{"compound": "SrPb2F6", "space_group": "Immm", "system": "neutral F vacancy (10-fold site), 36-atom cell, from the pure elements", "method": "PBEsol+D3(BJ)", "remark": "doubtful: it includes the strain energy of another functional's geometry", "formation energy [eV]": 5.77}